DFT results

- ordered RbSbSe₁.₅S₀.₅ (P1, triclinic): r²SCAN+rVV10 formation energy -0.8 eV per atom
- ordered Mg₀.₅Hg₀.₅Te (I4̄2d, tetragonal), Mg vacancy (VMg), in the growth limit that most favours this defect: r²SCAN+rVV10 with HSE06 band edges (remark: further charges may be stable) formation energy with Fermi level at valence band top (charge +2) 0.82 eV, formation energy with Fermi level at valence band top (charge 0) 1.46 eV, formation energy with Fermi level at valence band top (charge -1) 2.09 eV, formation energy with Fermi level at valence band top (charge -2) 2.73 eV
- C12H8Ag2FeN8 (C2/c), (001) surface, ending in half a plane of Ag over CH: r²SCAN+rVV10 outer atoms move out from slab middle (Ag) -0.80 Å
- Mg4Se3S (Pmn21), interstitial H: r²SCAN+rVV10 with HSE06 band edges transition level above valence band (+1/-1) 2.07 eV, transition level below conduction band (+1/-1) 1.79 eV
- ordered In₀.₂Al₀.₈Sb (Imm2, orthorhombic), Sb on the In site (SbIn): r²SCAN+rVV10 with HSE06 band edges zero phonon line (electron capture at charge +1) 0.92 eV, relaxation energy (electron capture at charge +1) 0.12 eV, mean phonon energy (electron capture at charge +1) 23 meV, lower bound on the Huang Rhys factor (electron capture at charge +1) 5.1, classical barrier to nonradiative capture (electron capture at charge +1) 1.38 eV, emission peak if radiative (electron capture at charge +1) 0.81 eV
- ZrPdSi (Pnma), (100) surface, ending in Zr over Pd: r²SCAN surface energy 2.4 J/m²
- AgMgVO4 (Pnma), Li on Mg's site, in equilibrium with the phases into which the crystal would decompose: r²SCAN with HSE06 band edges (remark: further charges may be stable) formation energy with Fermi level at valence band top (charge 0) 1.06 eV, formation energy with Fermi level at valence band top (charge -1) 1.83 eV
- FeTaTe₃ (P2₁/m, monoclinic): r²SCAN+rVV10 formation energy -0.3 eV per atom
- CaSi2O5 (P-1), O vacancy, site 2i at 0.07 0.2 0.39: r²SCAN with HSE06 band edges emission width at 300 K (hole capture at charge -1) 0.88 eV
- (010)-oriented SrPtAl₂ surface (Cmcm, orthorhombic), Sr-terminated, with 2 Al beneath: r²SCAN outer atoms move out from slab middle (Sr) -0.18 Å
- Ru3Al2Si3 (P-1), interstitial H, in the growth that favours it most: r²SCAN with HSE06 band edges formation energy with Fermi level at valence band top (charge +1) 1.40 eV, formation energy with Fermi level at valence band top (charge 0) 1.99 eV, formation energy with Fermi level at valence band top (charge -1) 2.63 eV
- (101)-oriented BaSe₃ surface (P4̄2₁m, tetragonal), Se-terminated, with Ba, Se and Se beneath: r²SCAN+rVV10 outer atoms move out from slab middle (Se) 0.03 Å
- ordered Ga₀.₂₅Al₀.₇₅P (P4̄3m, cubic), P on the Ga site (PGa): r²SCAN with HSE06 band edges zero phonon line (electron capture at charge +2) 1.18 eV, relaxation energy (electron capture at charge +2) 0.25 eV, mean phonon energy (electron capture at charge +2) 39 meV, lower bound on the Huang Rhys factor (electron capture at charge +2) 6.3, classical barrier to nonradiative capture (electron capture at charge +2) 0.88 eV, emission peak if radiative (electron capture at charge +2) 0.93 eV
- AgCuHgGeS4 (I-4), (001) surface, ending in half a plane of AgCu over 2 S, from the bulk band edges: r²SCAN ionization energy 5.0 eV
- (101̄0)-oriented AgZnScF₆ surface (P3̄1c, trigonal), terminated by Zn (out of ZnSc), with a half-occupied layer of F, a half-occupied layer of F, Sc (out of ZnSc) and Ag₂F₄ beneath, from the bulk band edges: r²SCAN electron affinity 2.3 eV
- B2 RuAl, dilute solid solution of cobalt: r²SCAN (remark: it replaces Ru; with a chemical potential of -0.44 eV for the replaced atom) heat of solution from its element -0.01 eV
- RbOH·H2O (Cmc21), Rb vacancy: r²SCAN with HSE06 band edges (remark: further charges may be stable) zero phonon line (electron capture at charge 0) 3.81 eV, relaxation energy (electron capture at charge 0) 2.37 eV, mean phonon energy (electron capture at charge 0) 126 meV, classical barrier to nonradiative capture (electron capture at charge 0) 0.22 eV, emission peak if radiative (electron capture at charge 0) 1.45 eV, emission width at 300 K (electron capture at charge 0) 1.29 eV
- (100)-oriented LiSrSb surface (Pnma, orthorhombic), terminated by a half-occupied layer of Sr, with Li, Sb, Sb, Li, 2 Sr and Li beneath, from the bulk band edges: r²SCAN+rVV10 (remark: The ionisation energy lies outside the usual range, so it may be wrong) ionization energy 1.8 eV
- SrMg₂N₂ (P3̄m1, trigonal), Fe atom occupying a Mg lattice site (FeMg), in the growth limit that most favours this defect: r²SCAN with HSE06 band edges formation energy with Fermi level at valence band top (charge -2) 7.99 eV
- (001)-oriented Ba₂Ga₂SiO₇ surface (P2₁, monoclinic), BaO-terminated, with GaO beneath: r²SCAN outer atoms move out from slab middle (O) -0.13 Å, outer atoms move out from slab middle (Ba) -0.09 Å
- Ag₂ZnIn₂S₅ (Cm, monoclinic), Al atom occupying a Zn lattice site (AlZn): HSE06 transition level above valence band (+1/0) 1.22 eV, transition level below conduction band (+1/0) 0.02 eV
- ordered Cd₀.₂Zn₀.₈Te₀.₈Se₀.₂ (Imm2, orthorhombic), F atom occupying a Se lattice site (FSe): r²SCAN+rVV10 with HSE06 band edges emission width at 300 K (electron capture at charge 0) 0.45 eV
- NbOF₃ (Aem2, orthorhombic): r²SCAN+rVV10 volume 13 Å³ per atom
- Cu3NbSeS3 (R3m), (11-20) surface, ending in half a plane of Cu2S2 over CuNbSeS, from the bulk band edges: r²SCAN ionization energy 5.0 eV